- O(2×2)/Ru(0001) surface with hcp-site O at 1/4 ML coverage, C atom (in a molecule with no bond to the surface; bonded to 2 H, O and C) of intact adsorbed SiMe3(OEt), coverage 0.99 per nm²: r2SCAN+rVV10 distance from C to its nearest bonded H neighbour 1.09 Å, max. C-H bond distance 1.10 Å, C-O bond distance 1.43 Å, bond length d(C-C) 1.51 Å, height along the surface normal, measured from the adsorbate-free slab's topmost heavy atom 2.3 Å
- bare rutile TiO2(110), C atom (in C6H18HfN3; bonded to 3 H and N; one of 6 alike) of reacted Hf(NMe2)4 (split into C6H18HfN3 (on O and Ti) and C2H6N (on Ti)), coverage 0.87 per nm²: r2SCAN+rVV10 (remark: other products may be lower) distance from C to its nearest bonded H neighbour 1.08 Å, max. C-H bond distance 1.10 Å, C-N bond distance 1.47 Å, height along the surface normal, measured from the adsorbate-free slab's topmost heavy atom 1.5 Å